Within SevenNet-l3i5 (machine-learned potential), La2ScAlO6 (Cm, No. 8) is found to have a volume of 15.5 Å³/atom.
Within PBE, Cd2Zn3Se4Te (Imm2, No. 44) is found to have a volume of 27.1 Å³/atom.